In-Ga-Zn oxide (amorphous, 1:1:2 metal atomic ratio), Zn atom (neighbours O at 1.97, 1.98, 2.01 and 2.02 Å; nearest metal Zn at 2.89 Å; 5.1 Å from the defect) at an O vacancy holding one H (charge 0; as H on metal; the missing O was bonded to 2 Ga and 1 Zn; nearest metals Ga at 1.9 Å, Zn at 2.5 Å, Ga at 2.7 Å, Zn at 3.1 Å and Zn at 3.2 Å) | DFT-r2SCAN (remark: a learned potential made the glass; this form is never the stable one in HSE06) | s-projected atomic spin population (PAW sphere) 0.004 electrons | p-electron spin moment of the atom within its PAW sphere 0.003 electrons | d component of the site-projected spin magnetisation (PAW sphere) 0.002 electrons